According to DFT (r2SCAN), rock salt YS [Fm-3m] (spin polarization neglected) has a ΔHf of -2.26 eV/atom.